Simulation summary

At the r2SCAN+rVV10 level, TlInI₂ in No. 38 shows a distance to the next valence band of 0.88 eV.
At the r2SCAN+rVV10 level, FrK₂Ag₃Sb₂ in No. 166 shows a distance to the next valence band of 0.00 eV.